Within MACE-MPA-0 (machine-learned potential), BaScRhO6 (P312) is found to have a mean atomic volume of 16.3 A^3/atom.
SrMnWO6 (P312, trigonal) was studied in MACE-MPA-0 (machine-learned potential), where its shear modulus (VRH average) equals 39.28 GPa, its Young's modulus E in the Hill approximation equals 102.4 GPa, its elastic stiffness coefficient c11 equals 191.8 GPa, its elastic stiffness coefficient c12 equals 87.41 GPa, its elastic stiffness coefficient c13 equals 42.78 GPa and its elastic stiffness coefficient c33 equals 105.3 GPa.